Task: estimate the DFT (r2SCAN) result for Ta$_{4}$C$_{5}$ (I4/m).
Answer: atomic volume 12.1 Å3/atom

Task: estimate the DFT (r2SCAN) result for Al$_{3}$BNP$_{3}$ (Cm) (-2% biaxial strain in the (010) plane).
Answer: atomic volume 15.2 Å3/atom

Q: What does DFT (PBEsol) give for Mg$_{3}$PN$_{3}$ (P6$_{3}$/mmc) (at 6 GPa)?
A: The atomic volume is 12.4 Å3/atom.

Task: estimate the DFT (PBEsol) result for In$_{4}$Mn$_{3}$PdY$_{2}$ (P-4m2).
Answer: atomic volume 20.9 Å3/atom